PET-OMat-S (machine-learned potential) run on InGa2As2Sb [Imm2], (001) biaxial strain, ε∥ = +2%, ε⊥ = 0 finished: minimum optical phonon frequency ω_min at the Γ point (imaginary modes negative) = 52.13 cm⁻¹